First-principles data

When WPt2 intermetallic [Immm, orthorhombic] (+2% (001) biaxial strain) is calculated with EAM (force field) (remark: without LO-TO splitting), the top optical phonon is 139 cm⁻¹.
We ran HSE06 hybrid DFT on the hafnium indium nitride HfIn3N4 [Pm-3m, cubic] and found that its bulk modulus is 186 GPa.